Calculated properties

r2SCAN+U predicts that FrCoF4 (space group P-1) has a hole mass (along c) of 18 m_e.
r2SCAN+rVV10 predicts that monoclinic C2I2F4 (space group P21/c, No. 14) has a hole mass (at 16° from the normal to the bc plane) of 1.8 m_e, a hole mass (along b) of 4.2 m_e and a hole mass (at 16° from c) of 14 m_e.
r²SCAN predicts that LiCuGa2S4 (space group I-4) has a hole mass (in the ab plane) of 1.6 m_e and a hole mass (along c) of 1.7 m_e.
r2SCAN+rVV10 predicts that TlUTe2Cl (space group P21/m) has a hole mass (along b) of 0.46 m_e and a hole mass (at 2° from c) of 18 m_e.
r²SCAN predicts that monoclinic Ba6Ca2Ru3TaO18 (space group Cm, No. 8) has a hole mass (along b) of 3.6 m_e.
r2SCAN+rVV10 gives KLaSiS4 (space group P21/m) a hole mass (along b) of 0.29 m_e and a hole mass (at 3° from a) of 12 m_e.
r²SCAN gives InSb3(PO4)6 (space group Pc) a hole mass (at 18° from the normal to the bc plane) of 6.1 m_e and a hole mass (along b) of 16 m_e.
r2SCAN+rVV10 gives rhombohedral Rb3La3CeS8 (space group R-3m, No. 166) a hole mass (in the ab plane) of 1.9 m_e and a hole mass (along c) of 5.2 m_e.